Computed values

Within HSE06 on r2SCAN geometries, the nearest metal to an H on metal at an O vacancy holding one H (charge -1; with two electrons trapped on metals) in a-InGaO (In:Ga = 3:1) (remark: such values missed their lab check; a learned potential made the glass; most sites may ionize in a larger cell; some sites aren't minima in HSE06; some sites include a lasting rearrangement of the glass; most sites are probably less stable than at charge +1) is found to have a mean absolute ⁷¹Ga quadrupolar coupling constant C_Q over 7 sites where that atom is Ga of 17.0 MHz, a lowest gallium-71 quadrupolar coupling magnitude C_Q across 7 sites where the atom is gallium of 11.2 MHz, an absolute ⁷¹Ga C_Q (highest of 7 sites where that metal is Ga) of 23.6 MHz and a std. dev. (1σ) of abs(C_Q) for ⁷¹Ga over 7 sites where the atom is Ga of 4.1 MHz.
The nearest metal to an H on metal at an O vacancy holding one H (charge -1; with two electrons trapped on metals) in amorphous InGaZnO4 (cooled at 3 K/ps) was studied in LAK on r2SCAN geometries (remark: such values missed their lab check; a learned potential made the glass; most sites may ionize in a larger cell; some sites include a lasting rearrangement of the glass; most sites are probably less stable than at charge +1), where its mean absolute ⁷¹Ga quadrupolar coupling constant C_Q over 7 sites where that atom is Ga equals 22.9 MHz, its lowest gallium-71 quadrupolar coupling magnitude C_Q across 7 sites where the atom is gallium equals 12.2 MHz, its absolute ⁷¹Ga C_Q (highest of 7 sites where that metal is Ga) equals 31.1 MHz and its std. dev. (1σ) of abs(C_Q) for ⁷¹Ga over 7 sites where the atom is Ga equals 6.5 MHz.
The nearest metal to an H on metal at interstitial H (charge -1) in amorphous In-Ga-Zn oxide (In:Ga:Zn = 3:2:1) was studied in LAK on r2SCAN geometries (remark: such values missed their lab check; a learned potential made the glass; some sites include a lasting rearrangement of the glass; most sites probably have a lower form), where its absolute ⁷¹Ga C_Q (highest of 9 sites where that metal is Ga) equals 29.7 MHz, its std. dev. (1σ) of abs(C_Q) for ⁷¹Ga over 9 sites where the atom is Ga equals 5.8 MHz, its average absolute C_Q of ⁷¹Ga, 3 sites with 3 O and 1 H neighbours equals 20.4 MHz and its average absolute C_Q of ⁷¹Ga, 4 sites with 4 O and 1 H neighbours equals 19.8 MHz.